Calculations on Mg3ZrTa2Zn3Sn3 in P-1 with r²SCAN yield a mean atomic volume of 18.5 Å3/atom. Calculations on the Ge_B defect in SrYBS4 in P21/m (site fraction 1/4) with PET-OMAD-S (machine-learned potential) yield an energy of substitution of 1.33 eV. With HISS, we obtain for the (001) face of monoclinic MnGeO3 (t_film = 10.3 Å) (remark: not the ground state) a maximum spin magnetic moment on a single atom of 4.480 μB. Calculations on the (10-10) face of Sc3RuCo2Sn3 in P-62m (t_film = 19.2 Å) with BEEF-vdW yield a magnetization M of 0.02 μ_B/atom. Calculations on Ta2VN3 in P-6m2 with r²SCAN yield a cell length a of 2.889 angstrom and a unit cell dimension c of 8.414 angstrom. With r2SCAN+D4, we obtain for a neutral Sb vacancy in Cs2K2ZnSb2 in R-3m (28-atom cell, from the pure elements) an E_form of 2.91 eV. With GGA-PBEsol, we obtain for the neutral H_i defect in AgNCO in R3m (32-atom host supercell, chemical potentials taken from the elemental phases) (remark: doubtful: the cell's symmetry or starting geometry may have kept it from a lower structure) an E_form of 1.73 eV. Calculations on the (001) face of V3W3Mo in P-1 (t_film = 12.1 Å) with HSE yield an E_vac − E_F of 4.12 eV.